amorphous multicomponent oxide with In, Ga and Zn cations in a mole ratio of 3:2:1, O atom (bonded to 2 In and 2 Ga; 2.61 Å from the defect) at an O vacancy holding one H (charge -1; as H on metal; the missing O was bonded to 2 In and 1 Ga; nearest metals Ga at 1.7 Å, In at 1.8 Å, In at 2.2 Å, Ga at 3.1 Å and Ga at 3.4 Å) / r2SCAN meta-GGA (remark: not checked against measurements; a learned potential made the glass; it may ionize in a larger cell; metals trap two of the electrons, and in HSE06 such forms are almost never as stable as charge +1; without the cell's charged background, about 0.2 eV higher per unit of positive charge; with the core hole its sign may differ) / O 1s binding energy shift without final-state effects, relative to the O average in the defect-free film 0.01 eV / change in the atom's initial-state O 1s binding energy on introducing the defect -0.11 eV
amorphous indium-gallium oxide (1:2 In:Ga), O atom (bonded to 3 In and 2 Ga; to 2 In and 2 Ga without the defect; 3.90 Å from the defect) at an O vacancy (charge +2; the missing O was bonded to 1 In and 2 Ga; nearest metals Ga at 2.1 Å, Ga at 2.2 Å, In at 2.9 Å, In at 3.3 Å and Ga at 3.4 Å) / r2SCAN meta-GGA (remark: not checked against measurements; a learned potential made the glass; without the cell's charged background, about 0.2 eV higher per unit of positive charge; with the core hole its sign may differ) / O 1s binding energy shift without final-state effects, relative to the O average in the defect-free film 0.73 eV / change in the atom's initial-state O 1s binding energy on introducing the defect 0.47 eV
amorphous indium-gallium oxide (1:5 In:Ga), O atom (bonded to 1 In and 2 Ga; 3.85 Å from the defect) at interstitial H (charge +1; as a hydroxyl; nearest metals Ga at 2.3 Å, Ga at 2.5 Å, In at 2.5 Å, Ga at 2.6 Å and Ga at 3.0 Å) / r2SCAN meta-GGA (remark: not checked against measurements; a learned potential made the glass; without the cell's charged background, about 0.2 eV higher per unit of positive charge; with the core hole its sign may differ) / O 1s binding energy shift without final-state effects, relative to the O average in the defect-free film -0.45 eV / change in the atom's initial-state O 1s binding energy on introducing the defect 0.01 eV
amorphous indium-gallium oxide (1:1 In:Ga), O atom (bonded to 3 In and 1 Ga; 3.95 Å from the defect) at interstitial H (charge +1; as a hydroxyl; nearest metals Ga at 2.5 Å, In at 2.6 Å, Ga at 2.6 Å, Ga at 2.7 Å and In at 2.8 Å) / r2SCAN meta-GGA (remark: not checked against measurements; a learned potential made the glass; includes a lasting rearrangement of the glass; without the cell's charged background, about 0.2 eV higher per unit of positive charge; with the core hole its sign may differ) / O 1s binding energy shift without final-state effects, relative to the O average in the defect-free film 0.28 eV / change in the atom's initial-state O 1s binding energy on introducing the defect 0.09 eV
amorphous multicomponent oxide with In, Ga and Zn cations in a mole ratio of 2:3:1, O atom (bonded to 2 In and 2 Ga; 3.84 Å from the defect) at interstitial H (charge -1; as a hydroxyl; nearest metals In at 2.6 Å, Ga at 2.8 Å, In at 2.9 Å, Ga at 3.0 Å and In at 3.1 Å) / r2SCAN meta-GGA (remark: not checked against measurements; a learned potential made the glass; metals trap two of the electrons, and in HSE06 such forms are almost never as stable as charge +1; includes a lasting rearrangement of the glass; without the cell's charged background, about 0.2 eV higher per unit of positive charge; with the core hole its sign may differ) / O 1s binding energy shift without final-state effects, relative to the O average in the defect-free film 0.42 eV / change in the atom's initial-state O 1s binding energy on introducing the defect 0.17 eV
amorphous In-Zn oxide (In:Zn = 1:2), O atom (bonded to 2 In and 2 Zn; 3.13 Å from the defect) at an O vacancy with one H 2.9 Å away (charge -1; as H on metal; the missing O was bonded to 4 Zn; the metals nearest to the vacant site are Zn at 1.5 Å, Zn at 1.6 Å, Zn at 1.8 Å, Zn at 2.3 Å and Zn at 3.2 Å) / r2SCAN meta-GGA (remark: not checked against measurements; a learned potential made the glass; it may ionize in a larger cell; metals trap two of the electrons, and in HSE06 such forms are almost never as stable as charge +1; without the cell's charged background, about 0.2 eV higher per unit of positive charge; with the core hole its sign may differ) / O 1s binding energy shift without final-state effects, relative to the O average in the defect-free film 0.52 eV / change in the atom's initial-state O 1s binding energy on introducing the defect -0.02 eV
amorphous indium-zinc oxide (5:1 In:Zn), O atom (bonded to 4 In; 2.71 Å from the defect) at interstitial H (charge -1; as a hydroxyl; nearest metals In at 2.4 Å, In at 2.7 Å, In at 2.8 Å, In at 2.8 Å and Zn at 3.2 Å) / r2SCAN meta-GGA (remark: not checked against measurements; a learned potential made the glass; it may ionize in a larger cell; metals trap two of the electrons, and in HSE06 such forms are almost never as stable as charge +1; includes a lasting rearrangement of the glass; without the cell's charged background, about 0.2 eV higher per unit of positive charge; with the core hole its sign may differ) / O 1s binding energy shift without final-state effects, relative to the O average in the defect-free film 0.27 eV / change in the atom's initial-state O 1s binding energy on introducing the defect -0.01 eV
amorphous multicomponent oxide with In, Ga and Zn cations in a mole ratio of 5:1:6, O atom (bonded to 2 In, 1 Ga and 1 Zn; 3.08 Å from the defect) at an O vacancy holding one H (charge -1; as H on metal; the missing O was bonded to 3 In and 1 Ga; nearest metals In at 2.2 Å, In at 2.6 Å, Ga at 2.7 Å, In at 2.8 Å and In at 3.3 Å) / r2SCAN meta-GGA (remark: not checked against measurements; a learned potential made the glass; it may ionize in a larger cell; metals trap two of the electrons, and in HSE06 such forms are almost never as stable as charge +1; without the cell's charged background, about 0.2 eV higher per unit of positive charge; with the core hole its sign may differ) / O 1s binding energy shift without final-state effects, relative to the O average in the defect-free film 0.06 eV / change in the atom's initial-state O 1s binding energy on introducing the defect -0.01 eV
amorphous indium-gallium oxide (2:1 In:Ga), O atom (neighbours Ga at 1.90 Å (which has 4 O), In at 2.10 Å (5 O), In at 2.21 Å (5 O)), defect-free, quenched sample 3 / r2SCAN meta-GGA (remark: not checked against measurements; a learned potential made the glass) / O 1s binding energy shift without final-state effects, relative to the O average in the defect-free film -0.20 eV
amorphous multicomponent oxide with In, Ga and Zn cations in a mole ratio of 1:4:1, O atom (bonded to 3 Ga and 1 Zn; to 3 Ga without the defect; 2.62 Å from the defect) at interstitial H (charge -1; as H on metal; nearest metals Ga at 1.6 Å, Zn at 2.7 Å, Ga at 3.1 Å, Ga at 3.2 Å and Zn at 3.3 Å) / r2SCAN meta-GGA (remark: not checked against measurements; a learned potential made the glass; usually not the lowest form at this charge; without the cell's charged background, about 0.2 eV higher per unit of positive charge; with the core hole its sign may differ) / O 1s binding energy shift without final-state effects, relative to the O average in the defect-free film -0.48 eV / change in the atom's initial-state O 1s binding energy on introducing the defect -0.61 eV
amorphous In-Ga-Zn oxide (In:Ga:Zn = 1:3:6), O atom (bonded to 2 Ga and 1 Zn; 3.02 Å from the defect) at interstitial H (charge +1; as a hydroxyl; nearest metals Zn at 2.4 Å, Zn at 2.4 Å, Zn at 2.6 Å, Ga at 2.8 Å and Zn at 2.8 Å) / r2SCAN meta-GGA (remark: not checked against measurements; a learned potential made the glass; includes a lasting rearrangement of the glass; without the cell's charged background, about 0.2 eV higher per unit of positive charge; with the core hole its sign may differ) / O 1s binding energy shift without final-state effects, relative to the O average in the defect-free film 0.07 eV / change in the atom's initial-state O 1s binding energy on introducing the defect -0.07 eV
amorphous Ga-Zn oxide (Ga:Zn = 2:1), O atom (bonded to 2 Ga and 1 Zn; 3.07 Å from the defect) at an O vacancy (charge 0; the missing O was bonded to 2 Ga and 1 Zn; nearest metals Ga at 1.5 Å, Ga at 1.6 Å, Zn at 2.4 Å, Zn at 3.1 Å and Ga at 3.2 Å) / r2SCAN meta-GGA (remark: not checked against measurements; a learned potential made the glass; with the core hole its sign may differ) / O 1s binding energy shift without final-state effects, relative to the O average in the defect-free film -0.21 eV / change in the atom's initial-state O 1s binding energy on introducing the defect -0.32 eV
amorphous indium-gallium oxide (3:1 In:Ga), O atom (bonded to 3 In and 1 Ga; 3.88 Å from the defect) at interstitial H (charge -1; as a hydroxyl; nearest metals Ga at 2.7 Å, Ga at 2.7 Å, In at 2.8 Å, In at 2.8 Å and Ga at 3.2 Å) / r2SCAN meta-GGA (remark: not checked against measurements; a learned potential made the glass; metals trap two of the electrons, and in HSE06 such forms are almost never as stable as charge +1; includes a lasting rearrangement of the glass; without the cell's charged background, about 0.2 eV higher per unit of positive charge; with the core hole its sign may differ) / O 1s binding energy shift without final-state effects, relative to the O average in the defect-free film 0.79 eV / change in the atom's initial-state O 1s binding energy on introducing the defect 0.06 eV
amorphous Ga2O3 (a-Ga2O3), O atom (of a hydroxyl; neighbours Ga at 1.96 Å (which has 5 O), Ga at 1.99 Å (5 O); H at 0.988 Å; 0.99 Å from the defect) at interstitial H (charge -1; as a hydroxyl; nearest metals Ga at 2.4 Å, Ga at 2.6 Å, Ga at 2.6 Å, Ga at 2.7 Å and Ga at 2.8 Å) / r2SCAN meta-GGA (remark: not checked against measurements; a learned potential made the glass; metals trap two of the electrons; includes a lasting rearrangement of the glass; without the cell's charged background, about 0.2 eV higher per unit of positive charge; with the core hole its sign may differ) / O 1s binding energy shift without final-state effects, relative to the O average in the defect-free film -0.30 eV / change in the atom's initial-state O 1s binding energy on introducing the defect 0.02 eV
amorphous indium-zinc oxide (2:1 In:Zn), O atom (bonded to 3 In and 1 Zn; 3.42 Å from the defect) at an O vacancy (charge 0; the missing O was bonded to 4 In; nearest metals In at 2.0 Å, In at 2.0 Å, In at 2.5 Å, In at 2.6 Å and In at 3.3 Å) / r2SCAN meta-GGA (remark: not checked against measurements; a learned potential made the glass; it may ionize in a larger cell; includes a lasting rearrangement of the glass; with the core hole its sign may differ) / O 1s binding energy shift without final-state effects, relative to the O average in the defect-free film 0.17 eV / change in the atom's initial-state O 1s binding energy on introducing the defect 0.20 eV
amorphous multicomponent oxide with In, Ga and Zn cations in a mole ratio of 2:1:2, O atom (bonded to 3 In and 1 Zn; 3.12 Å from the defect) at two interstitial H from a split H2 (charge 0; as one H on metal and a hydroxyl; the metals nearest to either H are In at 1.9 Å, Zn at 2.4 Å, Zn at 2.4 Å, Zn at 2.5 Å and Zn at 2.5 Å) / r2SCAN meta-GGA (remark: not checked against measurements; a learned potential made the glass; with the core hole its sign may differ) / O 1s binding energy shift without final-state effects, relative to the O average in the defect-free film 0.17 eV / change in the atom's initial-state O 1s binding energy on introducing the defect 0.05 eV
amorphous multicomponent oxide with In, Ga and Zn cations in a mole ratio of 2:1:3, O atom (neighbours Ga at 1.86 Å (which has 4 O), Zn at 1.89 Å (4 O), Zn at 2.02 Å (4 O); 3.76 Å from the defect) at an O vacancy holding one H (charge -1; as H on metal; the missing O was bonded to 2 In and 1 Ga; nearest metals Ga at 2.0 Å, In at 2.4 Å, In at 2.4 Å, Zn at 3.1 Å and Ga at 3.1 Å) / r2SCAN meta-GGA (remark: not checked against measurements; a learned potential made the glass; it may ionize in a larger cell; metals trap two of the electrons, and in HSE06 such forms are almost never as stable as charge +1; includes a lasting rearrangement of the glass; without the cell's charged background, about 0.2 eV higher per unit of positive charge; with the core hole its sign may differ) / O 1s binding energy shift without final-state effects, relative to the O average in the defect-free film -0.12 eV / change in the atom's initial-state O 1s binding energy on introducing the defect -0.66 eV
amorphous gallium-zinc oxide (1:5 Ga:Zn), O atom (neighbours Zn at 1.93 Å (which has 4 O), Zn at 1.93 Å (4 O), Zn at 1.93 Å (4 O); 3.76 Å from the defect) at an O vacancy holding one H (charge +1; as H on metal; the missing O was bonded to 1 Ga and 2 Zn; nearest metals Ga at 1.7 Å, Zn at 1.9 Å, Zn at 2.1 Å, Ga at 3.2 Å and Zn at 3.2 Å) / r2SCAN meta-GGA (remark: not checked against measurements; a learned potential made the glass; without the cell's charged background, about 0.2 eV higher per unit of positive charge; with the core hole its sign may differ) / O 1s binding energy shift without final-state effects, relative to the O average in the defect-free film -0.41 eV / change in the atom's initial-state O 1s binding energy on introducing the defect -0.48 eV
amorphous multicomponent oxide with In, Ga and Zn cations in a mole ratio of 1:1:4, O atom (bonded to 2 In and 2 Zn; 3.75 Å from the defect) at an O vacancy (charge 0; the missing O was bonded to 4 Zn; nearest metals Zn at 1.6 Å, Zn at 1.9 Å, Zn at 1.9 Å, Zn at 3.0 Å and In at 3.6 Å) / r2SCAN meta-GGA (remark: not checked against measurements; a learned potential made the glass; with the core hole its sign may differ) / O 1s binding energy shift without final-state effects, relative to the O average in the defect-free film -0.27 eV / change in the atom's initial-state O 1s binding energy on introducing the defect -0.20 eV
amorphous In-Ga-Zn oxide (In:Ga:Zn = 1:2:1), O atom (of a hydroxyl; neighbours Ga at 1.88 Å (which has 4 O), In at 2.11 Å (4 O); H at 1.005 Å; 1.0 Å from the defect) at interstitial H (charge +1; as a hydroxyl; nearest metals Ga at 2.4 Å, Ga at 2.5 Å, In at 2.6 Å, Ga at 2.7 Å and In at 3.0 Å) / r2SCAN meta-GGA (remark: not checked against measurements; a learned potential made the glass; without the cell's charged background, about 0.2 eV higher per unit of positive charge; with the core hole its sign may differ) / O 1s binding energy shift without final-state effects, relative to the O average in the defect-free film 0.97 eV / change in the atom's initial-state O 1s binding energy on introducing the defect 1.19 eV
amorphous multicomponent oxide with In, Ga and Zn cations in a mole ratio of 4:1:1, O atom (bonded to 1 In and 2 Ga; 2.95 Å from the defect) at an O vacancy with one H 3.2 Å away (charge -1; as H on metal; the missing O was bonded to 2 In, 1 Ga and 1 Zn; the metals nearest to the vacant site are Ga at 1.5 Å, In at 1.9 Å, In at 2.1 Å, Ga at 3.7 Å and In at 3.8 Å) / r2SCAN meta-GGA (remark: not checked against measurements; a learned potential made the glass; it may ionize in a larger cell; metals trap two of the electrons, and in HSE06 such forms are almost never as stable as charge +1; includes a lasting rearrangement of the glass; without the cell's charged background, about 0.2 eV higher per unit of positive charge; with the core hole its sign may differ) / O 1s binding energy shift without final-state effects, relative to the O average in the defect-free film 0.21 eV / change in the atom's initial-state O 1s binding energy on introducing the defect -0.04 eV
amorphous multicomponent oxide with In, Ga and Zn cations in a mole ratio of 5:1:3, O atom (bonded to 1 In, 1 Ga and 1 Zn; 2.70 Å from the defect) at an O vacancy holding one H (charge -1; as H on metal; the missing O was bonded to 4 In; nearest metals In at 1.7 Å, In at 1.8 Å, In at 2.2 Å, In at 2.4 Å and Zn at 3.2 Å) / r2SCAN meta-GGA (remark: not checked against measurements; a learned potential made the glass; it may ionize in a larger cell; metals trap two of the electrons, and in HSE06 such forms are almost never as stable as charge +1; without the cell's charged background, about 0.2 eV higher per unit of positive charge; with the core hole its sign may differ) / O 1s binding energy shift without final-state effects, relative to the O average in the defect-free film -0.56 eV / change in the atom's initial-state O 1s binding energy on introducing the defect 0.08 eV
amorphous In-Ga-Zn oxide (In:Ga:Zn = 3:1:1), O atom (neighbours Ga at 1.89 Å (which has 4 O), Ga at 1.89 Å (4 O), In at 2.21 Å (5 O); 2.49 Å from the defect) at interstitial H (charge -1; as H on metal; nearest metals In at 1.7 Å, Ga at 2.4 Å, Ga at 2.9 Å, In at 2.9 Å and In at 3.2 Å) / r2SCAN meta-GGA (remark: not checked against measurements; a learned potential made the glass; usually not the lowest form at this charge; without the cell's charged background, about 0.2 eV higher per unit of positive charge; with the core hole its sign may differ) / O 1s binding energy shift without final-state effects, relative to the O average in the defect-free film 0.11 eV / change in the atom's initial-state O 1s binding energy on introducing the defect 0.46 eV
amorphous gallium-zinc oxide (1:2 Ga:Zn), O atom (bonded to 1 Ga and 3 Zn; 3.29 Å from the defect) at interstitial H (charge +1; as a hydroxyl; nearest metals Zn at 2.3 Å, Zn at 2.4 Å, Ga at 2.5 Å, Zn at 2.5 Å and Zn at 2.5 Å) / r2SCAN meta-GGA (remark: not checked against measurements; a learned potential made the glass; without the cell's charged background, about 0.2 eV higher per unit of positive charge; with the core hole its sign may differ) / O 1s binding energy shift without final-state effects, relative to the O average in the defect-free film 0.90 eV / change in the atom's initial-state O 1s binding energy on introducing the defect 0.12 eV
amorphous In-Zn oxide (In:Zn = 1:1), O atom (bonded to 3 In; to 4 In without the defect; 3.93 Å from the defect) at interstitial H (charge -1; as H on metal; nearest metals In at 1.9 Å, In at 2.0 Å, In at 2.6 Å, In at 3.2 Å and In at 3.5 Å) / r2SCAN meta-GGA (remark: not checked against measurements; a learned potential made the glass; usually not the lowest form at this charge; without the cell's charged background, about 0.2 eV higher per unit of positive charge; with the core hole its sign may differ) / O 1s binding energy shift without final-state effects, relative to the O average in the defect-free film -0.60 eV / change in the atom's initial-state O 1s binding energy on introducing the defect -0.17 eV
amorphous gallium-zinc oxide (5:1 Ga:Zn), O atom (bonded to 3 Ga; 2.56 Å from the defect) at interstitial H (charge -1; as H on metal; nearest metals Ga at 1.7 Å, Zn at 1.7 Å, Ga at 3.0 Å, Ga at 3.1 Å and Ga at 3.2 Å) / r2SCAN meta-GGA (remark: not checked against measurements; a learned potential made the glass; usually not the lowest form at this charge; includes a lasting rearrangement of the glass; without the cell's charged background, about 0.2 eV higher per unit of positive charge; with the core hole its sign may differ) / O 1s binding energy shift without final-state effects, relative to the O average in the defect-free film 0.06 eV / change in the atom's initial-state O 1s binding energy on introducing the defect -0.40 eV
amorphous indium-zinc oxide (1:5 In:Zn), O atom (neighbours Zn at 2.02 Å (which has 3 O), Zn at 2.05 Å (4 O), Zn at 2.08 Å (4 O), Zn at 2.11 Å (4 O), Zn at 2.17 Å (4 O); 2.75 Å from the defect) at an O vacancy (charge 0; the missing O was bonded to 4 Zn; nearest metals Zn at 1.7 Å, Zn at 1.8 Å, Zn at 1.9 Å, Zn at 2.1 Å and Zn at 3.2 Å) / r2SCAN meta-GGA (remark: not checked against measurements; a learned potential made the glass; it may ionize in a larger cell; with the core hole its sign may differ) / O 1s binding energy shift without final-state effects, relative to the O average in the defect-free film 0.45 eV / change in the atom's initial-state O 1s binding energy on introducing the defect 0.29 eV
amorphous In2O3 (a-In2O3), O atom (bonded to 4 In; 3.63 Å from the defect) at an O vacancy (charge 0; the missing O was bonded to 4 In; nearest metals In at 1.9 Å, In at 2.0 Å, In at 2.4 Å, In at 2.5 Å and In at 3.6 Å) / r2SCAN meta-GGA (remark: not checked against measurements; a learned potential made the glass; it may ionize in a larger cell; with the core hole its sign may differ) / O 1s binding energy shift without final-state effects, relative to the O average in the defect-free film 0.11 eV / change in the atom's initial-state O 1s binding energy on introducing the defect 0.08 eV
amorphous multicomponent oxide with In, Ga and Zn cations in a mole ratio of 1:3:2, O atom (bonded to 1 In, 1 Ga and 2 Zn; 3.05 Å from the defect) at an O vacancy (charge +2; the missing O was bonded to 1 In, 1 Ga and 2 Zn; nearest metals Ga at 2.0 Å, Zn at 2.1 Å, Zn at 2.5 Å, In at 2.7 Å and Ga at 3.5 Å) / r2SCAN meta-GGA (remark: not checked against measurements; a learned potential made the glass; includes a lasting rearrangement of the glass; without the cell's charged background, about 0.2 eV higher per unit of positive charge; with the core hole its sign may differ) / O 1s binding energy shift without final-state effects, relative to the O average in the defect-free film 0.77 eV / change in the atom's initial-state O 1s binding energy on introducing the defect 0.07 eV